HSEsol run on Zn29PtTe24S6 [No. 5], spin-restricted finished: calculated band gap = 0.62 eV